{"compound": "HfRu3AlN3", "space_group": "P-6m2", "system": "on the lattice of HfTi3AlN3", "method": "DFT (PBEsol)", "density of states within about 0.4 eV of the Fermi energy [states/eV per atom]": 0.461}
{"compound": "Ta2NbN3", "space_group": "P-62m", "system": "+2% [0001] uniaxial strain", "method": "DFT (PBE)", "density of states within about 0.4 eV of the Fermi energy [states/eV per atom]": 0.110}